Calculated properties

| Compound | Case | Theory | Remark | Shortest pseudocubic lattice parameter [Å] | Second-longest pseudocubic lattice parameter [Å] | Longest cell edge in the pseudocubic setting [Å] |
|---|---|---|---|---|---|---|
| Pbca HfO2 with 6.25% La on the cation sublattice, charge-compensating vacancies on 1.56% of O sites and plane-by-plane dopant filling of adjacent cation planes perpendicular to the polar phase's b axis | variable-cell relaxation to zero stress, Hf30La2O63 supercell | r²SCAN+rVV10 | not checked against measurements | 5.023 | 5.091 | 5.253 |
| polar Pca2₁ HfO2 containing Y on 12.5% of cation sites together with compensating O-site vacancies on 3.12% of O sites | epitaxially strained to the (001) plane of the polar phase at -2% biaxial strain, in its own lowest-energy orientation, single Hf28Y4O62 SQS | DFT-r2SCAN | not checked against measurements | 4.967 | 5.156 | 5.296 |
| polar orthorhombic (Pca21) Hf0.5Zr0.5O2 with La on 6.25% of the cation sites and Ta on 6.25% of the cation sites | clamped to the polar phase's (001) plane at -2% biaxial strain, in its own lowest orientation, one quasi-random Hf14Zr14La2Ta2O64 cell | DFT-PBEsol | not checked against measurements | 4.970 | 5.158 | 5.285 |
| scandium- and chlorine-doped ZrO2 in the nonpolar Pbcn o-phase (3.12% of cation sites and 1.56% of anion sites, respectively) | zero external stress, random alloy modelled by one Zr31ScO63Cl SQS | r²SCAN+rVV10 | not checked against measurements | 5.023 | 5.211 | 5.658 |